MnSn4Te5 in I4, (1 1 0)-oriented surface, film thickness 20.7 Å
functional: r2SCAN+rVV10
remark: not the ground state; doubtful: it includes the strain energy of another functional's geometry
surface energy: 0.37 J/m2